| formula | symmetry | system | theory | remark | result |
|---|---|---|---|---|---|
| the reaction CCCHCHCO* → CHCHCC* + CO* on Ir(100) | - | - | optB88-vdW//rev-vdW-DF2 | not checked against measurements | reaction energy with each species adsorbed separately -0.87 eV |
| α-Al2O3 | #167 | Hf-Mg pair (Hf_Al–Mg_Al), charge -1, spin 1/2, about C3 symmetry, nucleus: Al with 6 O at 1.86 to 1.99 Å, 3.73 Å from the atom with the most spin | DD-PBE0 on HSE06 geometries | the isotropic part lacks core polarization | ²⁷Al Fermi contact coupling A_iso -0.19 MHz; axial part b of the aluminum-27 hyperfine interaction (A∥ = A_iso + 2b) 1.08 MHz |